DFT results

With HSE06 hybrid DFT, we obtain for H interstitial near the SiO2–Si(111) interface (5.3 Å into the amorphous SiO2 from interface 2, bonded to 1 O at charge +1, bonded to 1 Si at charge -1) (remark: one site in one model; this method missed its lab check) an isotropic H-1 hyperfine coupling of the atom with the most spin (charge state 0) of 1464.3 MHz.